Calculated properties

Compound & System & Theory & Closest Zn-Ir separation at the solute atom [Å] & Zn solute charge from Bader analysis [e] & Voronoi volume of the Zn solute [Å^3] \\
\hline
Zn-doped Σ3 (112)[1-10] symmetric tilt grain boundary of fcc Ir & energetically preferred site, 0.72 nm² of boundary area per solute atom & r2SCAN & 2.68 & 0.69 & 14.3 \\